According to DFT (r2SCAN), CuZnHgBSe4 (I-4) (under uniaxial strain of +1% in the [100] direction, other dimensions fixed) has a hole mass (harmonic mean over directions) of 0.291 m_e, an energy relative to the unstrained cell of 0.657 meV/atom and a uniaxial stress, positive in tension of 1.046 GPa.
According to HSEsol, TaRuCoAl (Pmmm) has a magnetic moment of 0.26 μB/atom.
According to vdW-DF2, O (I4/mmm) (at 2 gigapascals) has a volume of 10.8 Å³/atom.
According to DFT (r2SCAN), VNi3 (P6_3/mmc) has a density of states within about 0.2 eV of the Fermi level of 0.813 states/eV per atom.
According to SevenNet-0+D3(BJ) (machine-learned potential), C2H9N4O4As (Cc) has a volume of 9.4 Å³/atom.
At the r²SCAN+rVV10 level, Mo4AlGeC2 (P-6m2) (biaxially strained by -1.2% in the (10-10) plane) shows a volume of 13.0 Å³/atom.
Experiment gives unstrained ZnTe (cubic, F-43m) a band gap of 2.26 eV (300 K). At the HSE06@PBE level, ZnTe (P6_3mc) (biaxially strained by -1% in the (0001) plane) shows a theoretical smallest direct gap of 2.142 eV.
At the HSE06+D3 level, C6FI2N3O6 (C2) shows a lattice constant a of 11.09 Å, a lattice constant b of 8.758 Å, a lattice constant c of 6.371 Å, a density of 2.607 g/cm³, a mean distance to the nearest neighbour of 1.372 Å and a β of the conventional cell of 95.98 °.
According to r²SCAN+D4, C8H10ClN3O (P-1) has a theoretical band gap of 3.01 eV.
At the PBEsol+DMFT level, Ti2CoNiSi2 (R3m) (biaxially strained by +3% in the (0001) plane) shows a largest lasting moment of a d shell in the paramagnet of 0.113 μB, a largest instantaneous moment of a d shell of 1.622 μB and a mass enhancement of the quasiparticles of 1.133.
According to TASK, NaCaPbNbO6 (F-43m) (remark: doubtful) has a hole mass (harmonic mean over directions) of 1.463 m_e.
According to MACE-MPA-0 (machine-learned potential), Na2TaNbO6 (Imm2) (remark: without LO-TO splitting) has a highest zone-center phonon of 927 cm-1.
At the DFT (PBEsol) level, Ti6W5Ru (Immm) shows a density of states within about 0.4 eV of the Fermi level of 1.257 states/eV per atom.
According to PBEsol+D3, COTe (R3m) (at 2 gigapascals) has a hole mass (harmonic mean over directions) of 1.066 m_e.
Experiment gives CdSe (α, P63mc) a formation enthalpy of -136.6 kJ/mol (298.15 K, emf). At the DFT (PBEsol) level, zinc blende CdSe (F-43m) (remark: doubtful: it includes the strain energy of another functional's geometry) shows a formation energy of -0.57 eV/atom.
At the DFT (PBEsol) level, MgMnTeO6 (P312) (at 6 GPa) (remark: not the ground state) shows a hole mass (harmonic mean over directions) of 2.800 m_e, a largest spin moment on one atom of 2.626 μB, a magnetocrystalline anisotropy (positive for an easy axis) of 0.014 meV/atom, a magnetocrystalline anisotropy per volume (positive for an easy axis) of 0.219 MJ/m³ and an orbital moment of the most magnetic element of -0.020 μB.